DFT-r2SCAN predicts that RuZn₄(110) [I4/m, no. 87] (8.8 Å film) has an average nearest-neighbor distance of 2.556 Å, a film thickness (nucleus to nucleus) of 7.723 Å and a minimum interatomic distance of 2.480 Å.